Calculated properties

We ran r²SCAN+rVV10 with HSE06 band edges on RhSi(110) deposited on LaLuO3(100) (remark: this method failed a lab check: a barrier's change between two metals on one substrate) and found that its electron injection barrier is 2.85 eV and its hole injection barrier is 3.70 eV.

When YH2(111) deposited on Sb2Te3(0001) is calculated with r²SCAN+rVV10, the d_min (film–substrate) is 3.07 angstrom and the dipole potential step across the interface is -1.36 eV.

We ran HSE06+SOC on the In0.6875Ga0.3125As0.625P0.375/CdS heterojunction, strained to InP (110) (remark: this method failed a lab check: barrier for electrons) and found that its electron barrier from In0.6875Ga0.3125As0.625P0.375 into CdS is -0.000463 eV.

When RbN3(101) deposited on ZrSiO4(110) is calculated with r²SCAN+rVV10, the work per unit area to separate the interface into two free surfaces is 0.770 J m-2, the d_min (film–substrate) is 2.34 angstrom and the dipole potential step across the interface is -1.49 eV.

We ran HSE on CaC2 (space group I4/mmm, No. 139) and found that its computed band gap Eg is 2.55 eV.

We ran r²SCAN+rVV10 on PbAs2Se4 (2L) (remark: this method failed a lab check: work of separation) and found that its energy per unit area required to separate the layers is 0.325 J m-2.

We ran r²SCAN+rVV10 with HSE06 band edges on 1L-GeH/1L-WSe2 (remark: this method failed a lab check: barrier for holes) and found that its hole barrier from WSe2 into GeH is -0.124 eV.

When Sn(100) on a MgWO4(−111) substrate is calculated with r²SCAN+rVV10, the interface distance d_int is 2.32 angstrom.

We ran r²SCAN+rVV10 on Au(100) deposited on NbRuSb(100), fit 3 (remark: this method failed a lab check: work of separation) and found that its work per unit area to separate the interface into two free surfaces is 2.53 J m-2.

We ran r²SCAN+rVV10 on R-3m HgIn(10-14) on R-3m RbTbSe2(0001) (remark: this method failed a lab check: work of separation) and found that its work per unit area to separate the interface into two free surfaces is 0.697 J m-2.

We ran r²SCAN+rVV10 on Ge2ON2(010) deposited on rhombohedral Al2O3(01-12) and found that its work per unit area to separate the interface into two free surfaces is 2.06 J m-2, its d_min (film–substrate) is 1.85 angstrom and its dipole potential step across the interface is 0.794 eV.

We ran r²SCAN+rVV10 with HSE06 band edges on AlPO4(0001) on cubic C(111) and found that its hole barrier from AlPO4 into C is -1.81 eV and its electron barrier from C into AlPO4 is 0.723 eV.

When AuSn(10-10) deposited on BiCuS2(001) is calculated with r²SCAN+rVV10 with HSE06 band edges (remark: this method failed a lab check: a barrier's change between two metals on one substrate), the electron injection barrier is -0.0619 eV and the hole injection barrier is 1.26 eV.

When PrMg2(100) deposited on hexagonal CdS(10-10) is calculated with r²SCAN+rVV10, the d_min (film–substrate) is 2.60 angstrom and the dipole potential step across the interface is -1.36 eV.

When ZrS2(0001) on MoSe2(0001), fit 2 is calculated with r²SCAN+rVV10 with HSE06 band edges, the hole barrier from ZrS2 into MoSe2 is -1.31 eV and the electron barrier from MoSe2 into ZrS2 is -1.04 eV.

We ran r²SCAN with HSE06 band edges on a TaSi2/CdZnTe2(001) Schottky contact (remark: this method failed a lab check: a barrier's change between two contacts on one III–V crystal; this method failed a lab check: a barrier's change between two nitrides or other such compounds on Si or Ge) and found that its electron injection barrier is 1.08 eV and its hole injection barrier is 0.398 eV.

When single-layer ZrSe2 supported on RuO2(110) is calculated with r²SCAN+rVV10 with HSE06 band edges (remark: this method failed a lab check: a barrier's change between two contacts, against spectra), the electron injection barrier is 0.575 eV and the hole injection barrier is 0.467 eV.

We ran r²SCAN+rVV10 with HSE06 band edges on CaGeN2(001) on ZnO(11-20) and found that its hole barrier from CaGeN2 into ZnO is 0.302 eV and its electron barrier from ZnO into CaGeN2 is 1.79 eV.

We ran r²SCAN+rVV10 with HSE06 band edges on P6/mmm AlB2(10-11) on F-43m InP(110) (remark: this method failed a lab check: a barrier's change between two metals on one substrate) and found that its electron injection barrier is 0.327 eV and its hole injection barrier is 1.06 eV.

When LaCuO3(10-14) deposited on Sr2GeSe4(100), fit 2 is calculated with r²SCAN+rVV10 (remark: this method failed a lab check: work of separation), the work per unit area to separate the interface into two free surfaces is 0.948 J m-2.

We ran r²SCAN+rVV10 with HSE06 band edges on Fe(110) on ZrO2(−111) (baddeleyite structure) and found that its electron injection barrier is 1.38 eV.

When ZnTe(100) deposited on SiC(100) [F-43m], fit 2 is calculated with r²SCAN+rVV10, the d_min (film–substrate) is 1.90 angstrom.

We ran r²SCAN+rVV10 on CuAl2(110) deposited on In4Se3(010) (remark: this method failed a lab check: work of separation) and found that its work per unit area to separate the interface into two free surfaces is 0.629 J m-2.

When CaTi2O4(021) deposited on TiC(100) is calculated with r²SCAN+rVV10, the work per unit area to separate the interface into two free surfaces is 2.90 J m-2, the d_min (film–substrate) is 2.18 angstrom and the contact potential difference is -0.738 eV.